DFT results

When ZnIn2SnP4 (space group I-4) is calculated with HSE06, the calculated bandgap is 1.46 eV. We ran DD-RSH-CAM with spin-orbit coupling on Ga2 H2 O9 S1 Te1 (space group P21/m) and found that its calculated bandgap is 7.81 eV. We ran HSE06 on Bi1 La3 O6 (space group Ia-3) and found that its calculated bandgap is 3.51 eV. When ordered Hg0.2Cd0.8S (space group R3m) (start: r²SCAN) is calculated with GW (G0W0 from r2SCAN), the calculated bandgap is 1.63 eV. We ran HSE06 on Bi2 Ca1 O4 (space group C2/m) and found that its calculated bandgap is 3.72 eV. We ran HSE06+D3 on Ag1 Al1 Se4 Sn1 (space group I-4) and found that its calculated bandgap is 2.16 eV. Experimentally, Ag1 Al1 Se4 Sn1 (tetragonal) has a band gap of 1.85 eV. We ran HSE06 on Ba1 O2 Sn1 (space group P21/c) and found that its calculated bandgap is 2.15 eV. We ran HSE06 on Bi7Ta3O18 (space group P1) and found that its calculated bandgap is 3.66 eV. When Rb2NaBiSe4 (space group I-42m) is calculated with HSE06, the calculated bandgap is 1.42 eV. We ran r2SCAN on molybdenum pentoxide (Mo2O5) (space group I-4) and found that its calculated bandgap is 0.00 eV. When Cd1 Sn1 Te4 Tl2 (space group I-42m) is calculated with HSE06, the calculated bandgap is 0.76 eV. When Ba8 Mn8 O21 (space group Pm) is calculated with HSE06, the calculated bandgap is 2.54 eV. When Ge2 Mn1 Ni3 (space group P63/mmc) is calculated with r2SCAN, the calculated bandgap is 0.00 eV. We ran HSE06 on LuGaN2 (space group Pna21) and found that its calculated bandgap is 3.62 eV. We ran HSE06 on wurtz-kesterite copper zinc silicon selenide and found that its calculated bandgap is 2.05 eV. When it is measured, the band gap is 2.22 eV (wurtz-kesterite, direct). When Bi1 Te2 (space group C2/m) is calculated with HSE06, the calculated bandgap is 0.61 eV. We ran HSE06 on B1 N2 Na3 (space group P21/c) and found that its calculated bandgap is 2.92 eV. We ran HSE06 on Sc31GaO32(O2)16 (space group Cm) and found that its calculated bandgap is 5.28 eV. When F6 Hf1 V1 (space group Fm-3m) is calculated with HSE06, the calculated bandgap is 3.87 eV. When RbCuO (space group I4/mmm) is calculated with HSE06, the calculated bandgap is 2.78 eV. When O9 Sc1 V3 (space group P21/m) is calculated with r2SCAN+rVV10, the calculated bandgap is 1.17 eV. When B1 Cu1 Hg2 S4 (space group I-4) is calculated with HSE06, the calculated bandgap is 1.29 eV. We ran r2SCAN+rVV10 on B2 Mg2 Rh5 V1 (space group P4/mbm) and found that its calculated bandgap is 0.00 eV. We ran HSE06 on Ba3CaTi4O12 (space group I4mm) and found that its calculated bandgap is 3.45 eV.